[DFT-HSE06] Al-for-Se substitution in a freestanding monolayer of InSe (remark: such sites, shapes and spins missed their lab check): total magnetic moment (spin only) in charge state +2 = 1 μ_B, nearest-neighbour Al–Se distance in charge state +2 = 2.45 angstrom, Al Bader charge, charge state +2 = 0.92 e, total magnetic moment (spin only) in charge state +1 = 2 μ_B, nearest-neighbour Al–Se distance in charge state +1 = 2.47 angstrom, Al Bader charge, charge state +1 = 1.07 e